First-principles data

An O atom (bonded to 2 In and 1 Ga; to 1 In and 2 Ga without the defect; 2.57 Å from the defect) at an O vacancy holding one H (charge -1; as H on metal; the missing O was bonded to 3 Ga; nearest metals Ga at 1.9 Å, Ga at 2.2 Å, Ga at 2.5 Å, Ga at 2.5 Å and Ga at 2.9 Å) in amorphous oxide of In and Ga in the atomic ratio 1:2 was studied in LAK on r2SCAN geometries (remark: such values missed their lab check; a learned potential made the glass; metals trap two of the electrons, and in HSE06 such forms are almost never as stable as charge +1; includes a lasting rearrangement of the glass; the sign means little, as η is near 1), where its NQCC C_Q for ¹⁷O equals 3.31 MHz.
Within PBEsol on HSE06 geometries, the In–Nb complex (In(Hf)–Nb(Hf)) in baddeleyite-type hafnium dioxide (charge +1, spin 1/2, about C1 symmetry, nucleus: O with 2 Hf at 2.14 to 2.23 Å and 1 In at 2.21 Å, with the most spin) is found to have a ¹⁷O isotropic hyperfine coupling constant of -19.2 MHz, an anisotropic ¹⁷O hyperfine coupling constant b (A∥ = a + 2b) of -73.2 MHz, a ¹⁷O quadrupolar coupling constant CQ of -6.95 MHz and a site spin magnetisation (Voronoi-cell integration) of 0.504 electrons.
B_C at the C core of the Lomer edge dislocation in carborundum (F-43m, #216) (Burgers vector 1/2⟨110⟩, line along ⟨110⟩, glide plane (001), core structure: 5/7 ring, one defect per 12.3 Å of line) was studied in DFT (r2SCAN) (remark: this method missed its lab check in Si; the crystal between the cell's cores is strongly sheared), where its binding energy to the dislocation (positive = attractive) at a Fermi level 0.34 eV above the VBM equals 1.66 eV and its binding energy to the dislocation (positive = attractive) at a Fermi level 1.66 eV above the VBM equals 1.06 eV.
An O atom (of a hydroxyl; neighbours Zn at 2.01 Å (which has 4 O), Zn at 2.07 Å (5 O), In at 2.48 Å (5 O); H at 0.978 Å; 0.98 Å from the defect) at interstitial H (charge -1; as a hydroxyl; nearest metals Zn at 2.4 Å, Zn at 2.5 Å, Zn at 2.8 Å, Zn at 2.8 Å and Zn at 2.8 Å) in amorphous In-Zn oxide (In:Zn = 1:1) was studied in DFT (r2SCAN) (remark: not checked against measurements; a learned potential made the glass; it may ionize in a larger cell; metals trap two of the electrons, and in HSE06 such forms are almost never as stable as charge +1; without the cell's charged background, about 0.2 eV higher per unit of positive charge; with the core hole its sign may differ), where its initial-state chemical shift of the O 1s binding energy from its mean in the defect-free film equals 0.62 eV and its O 1s binding energy shift in the initial-state approximation, relative to the same atom without the defect equals 0.76 eV.
Zn2SnO4 (P4122) with Hf on 25% of the Sn sites (3.1×10²¹ cm⁻³) (periodic array of neutral dopants, at the undoped r2SCAN lattice, site symmetry 2) was studied in DFT (r2SCAN) (remark: not checked against measurements), where its mean Hf nearest-neighbour bond length equals 2.084 Å, its shortest Hf nearest-neighbor distance equals 2.006 Å, its longest Hf nearest-neighbor bond length equals 2.163 Å, its shift of Hf away from its nominal lattice site equals 0.08 Å and its average bond length of the replaced host atom before doping equals 2.076 Å.
Within r2SCAN ΔSCF on r2SCAN+rVV10 geometries, a C atom (in C5H7O2; bonded to 3 H and C; one of 2 alike) of the adsorbed product of the step Cu(acac)2 → Cu(acac)* + acac* on bare Ir(111) (coverage 0.98 per nm²) (remark: its lab check passed, but had no case like this; the product may have lower forms) is found to have a C 1s core-level binding energy (CLBE, Fermi-level reference, aligned to one measured peak) of 284.82 eV.
Within DD-PBE0 on HSE06 geometries, the Mn–O complex (Mn(Ga)–O(N)) in wurtzite gallium(III) nitride (charge +1, spin 2, about Cs symmetry, nucleus: Ga with 4 N at 1.94 to 1.97 Å, 3.18 Å from the atom with the most spin, mean of 2 alike) is found to have a CQ(⁶⁹Ga) of 8.06 MHz and a site spin magnetisation (Voronoi-cell integration) of 0.010 electrons.
An O atom (bonded to 1 Ga at 1.97 Å and 2 Hf at 2.05 to 2.11 Å; 2.3 Å from the defect's centre; 1.0 Å into the amorphous HfO2 from the interface at the Ga face (0001) of GaN) at an O vacancy (charge +2; 2.5 Å into the amorphous HfO2 from the interface at the Ga face (0001) of GaN) in a stack of (0001) GaN capped with HfO2 was studied in PBEsol ΔSCF on HSE06 geometries (remark: atoms' shifts narrowly missed their lab check; one small model of the interface), where its O 1s core-level shift with respect to the mean binding energy in the interior of a-HfO2 without the defect equals 0.75 eV, its initial-state part of ΔEB(O 1s) w.r.t. the mean EB of interior sites in amorphous HfO2 with the defect absent equals 0.83 eV and its total minus initial-state O 1s BE shift, both measured from the mean line inside the amorphous HfO2 with the defect absent equals -0.08 eV.
A Fe dopant on a Ta site (Fe(Ta)) in ferroelectric lithium metatantalate was studied in DFT (r2SCAN), where its closest iron–oxygen distance, charge state +1 equals 1.77 Å, its off-centre displacement of the Fe atom at charge +1 equals 0.14 Å, its closest iron–oxygen distance, charge state 0 equals 1.78 Å, its off-centre displacement of the Fe atom at charge 0 equals 0.02 Å, its closest iron–oxygen distance, charge state -2 equals 1.94 Å and its off-centre displacement of the Fe atom at charge -2 equals 0.04 Å.
Within DFT (r2SCAN), a solute W atom at the [1-10] symmetric tilt CSL boundary Σ19(331) in FCC Cu (most open Cu substitutional site, solute coverage 1/1.11 nm⁻²) (remark: this method missed its lab check) is found to have an E_seg relative to a substitutional site in bulk Cu (negative if bound) of -0.12 eV.
Within ωB97M-V/C-PCM//B3LYP-D4, the breaking by F⁻ in the presence of NH4⁺, in water, of the Si-Si bond of an edge Si(OH)2-Si on a ten-atom silicon cage capped with H (a (100)-face cluster model of silicon) (3 extra explicit H2O, [preassociated etchant] = 1 M, associative mechanism) (remark: this method missed its lab check) is found to have a free energy of the pre-reaction complex with respect to the isolated reactants at 25 °C of 12.9 kJ mol⁻¹, a G(TS1) − G(separated reactants) for Si–F formation at 25 °C of 42.1 kJ mol⁻¹, a ΔG(INT1, adduct) at 25 °C relative to separated reactants of 20.1 kJ mol⁻¹, a Gibbs free energy of TS2 (Si–Si bond cleavage) relative to the separated reactants at 25 °C of 29.5 kJ mol⁻¹, a Gibbs free energy of the second intermediate (bond cleaved, new group on the central atom) relative to the separated reactants at 25 °C of 9.5 kJ mol⁻¹ and a G(TS3, H transfer) − G(isolated reactants) at 25 °C of 21.8 kJ mol⁻¹.
Within DFT (r2SCAN), decohesion between adjacent (100) planes in scandium mononitride (Fm-3m, #225) (scandium and nitrogen in the top layer of each fracture surface, split between planes spaced 2.25 Å apart) (remark: on a k-mesh that may miss the band edges) is found to have a calculated Eg (rigid opening δ = 0.15 Å) of 0.39 eV, a calculated Eg (rigid opening δ = 0.3 Å) of 0.37 eV, a calculated Eg (rigid opening δ = 0.45 Å) of 0.36 eV, a calculated Eg (rigid opening δ = 0.6 Å) of 0.35 eV, a calculated Eg (rigid opening δ = 0.8 Å) of 0.34 eV and a calculated Eg (rigid opening δ = 1.05 Å) of 0.34 eV.
an O vacancy with added 2 F near the interface of amorphous HfO2 on amorphous InGaZnO4 (5.7 Å into the amorphous HfO2 from interface 1) was studied in DFT (r2SCAN) (remark: one site in one model; a lower structure may be missing; not checked against measurements), where its binding energy, positive = bound, referenced to 2 separate F interstitial atoms 5.5 Å into the amorphous HfO2, at EF = E_mid(a-InGaZnO4) equals 1.64 eV and its BE (positive if bound) vs. 2 separate interstitial F 5.5 Å into a-HfO2, EF set at the a-InGaZnO4 CBM equals 1.64 eV.
A P monovacancy (V(P)) in zinc-blende gallium(III) phosphide (F-43m, #216) (M_tot = 1 μ_B at q = 0, M_tot = 0 μ_B at q = -1) was studied in DFT (r2SCAN) (remark: one charge is never the lowest (negative U); such values missed their lab check), where its Franck–Condon relaxation energy in charge state 0 after a vertical transition from charge state -1 equals 0.44 eV and its Franck–Condon relaxation energy in charge state -1 after a vertical transition from charge state 0 equals 0.75 eV.
Within ωB97M-V/C-PCM//B3LYP-D4, the aqueous-phase hydrolysis of the Si-O linkage by water in the Si(OH)2F-OSi(OH)3 cluster representing SiO2 (4 additional explicit water molecules, pure water, associative mechanism) (remark: this method missed its lab check) is found to have a free energy of the pre-reaction complex with respect to the isolated reactants at 25 °C of 4.4 kJ mol⁻¹, a G(TS1) − G(separated reactants) for Si–O formation at 25 °C of 34.8 kJ mol⁻¹, a ΔG(INT1, adduct) at 25 °C relative to separated reactants of 37.0 kJ mol⁻¹, a relative free energy of the second transition structure (H transfer) at 25 °C, with the sum of the isolated reactants set to zero of 52.3 kJ mol⁻¹, a Gibbs free energy of the second intermediate (adduct) relative to the separated reactants at 25 °C of 49.5 kJ mol⁻¹ and a G(TS3, H transfer) − G(isolated reactants) at 25 °C of 56.9 kJ mol⁻¹.
near-interface Mg_In in an a-HfO2/a-In3GaZn2O8 stack (distance to interface 2 = 1.1 Å, in a-In3GaZn2O8, O coordination number 6) was studied in HISS (remark: one site in one model; a metastable level in HSE06; not converged with the cell's size; the same calculation in HSE06 missed its lab check), where its ε(0/-1) − E_VBM, a-In3GaZn2O8 equals 1.54 eV.